Calculated properties

1. cubic perovskite cesium cadmium chloride, neutral Hᵢ center, 35-atom cell, from the pure elements: DFT (PBEsol) ΔE_f 1.34 eV
2. InAu₂Sr [P6₃/mmc], neutral In_Au center, 32-atom cell, from the pure elements: DFT (PBEsol) ΔE_f 0.44 eV
3. Ni₄Pt₃Co₂ [C2/m], neutral V_Pt center (next to 3 Co, 7 Ni and 2 Pt), 36-atom cell, from the pure elements: GAM (remark: doubtful: it includes the strain energy of another functional's geometry) ΔE_f 2.10 eV
4. NiCo₄Nb [F4̄3m], neutral Nb_Ni center, 24-atom cell, from the pure elements: r2SCAN meta-GGA ΔE_f -0.51 eV
5. Ni₆Pt₅V [Immm], neutral Vac_Pt center (site 3 of 3), 36-atom cell, from the pure elements: r2SCAN meta-GGA ΔE_f 2.14 eV
6. AgTl2AsSe4 [P1], neutral As-on-Se antisite (site 3 of 4), 32-atom cell, from the pure elements: r2SCAN meta-GGA (remark: doubtful: it includes the strain energy of another functional's geometry) ΔE_f 1.04 eV
7. Ti5NbCN5 [P3m1], neutral N-on-C antisite, 48-atom cell, from the pure elements: r2SCAN meta-GGA (remark: doubtful: the cells may differ in a second way, such as a distortion that only some of them made, so their differences needn't come from the stated change) ΔE_f -1.81 eV
8. CdSnZn2O4 [Pm], neutral Cd-on-Zn antisite (site 2 of 2), 32-atom cell, from the pure elements: DFT-LDA (remark: doubtful: it includes the strain energy of another functional's geometry) ΔE_f 0.96 eV
9. VNbGe₂Sb₂ [P4mm], neutral Vac_Nb center, 24-atom cell, from the pure elements: rev-vdW-DF2 (remark: doubtful: it includes the strain energy of another functional's geometry) ΔE_f 1.86 eV
10. ZnRh₉Ti₂ [P4/mmm], neutral V_Zn center, 48-atom cell, from the pure elements: DFT (PBEsol) ΔE_f 2.62 eV
11. BiZn₂SbO₆ [R3̄], neutral Zn_Sb center, 40-atom cell, from the pure elements: DFT-LDA (remark: doubtful: it includes the strain energy of another functional's geometry) ΔE_f 4.22 eV
12. Al₄NiPtCo₂ [R3̄m], neutral V_Co center, 32-atom cell, from the pure elements: PET-OMat-S (machine-learned potential) ΔE_f 0.40 eV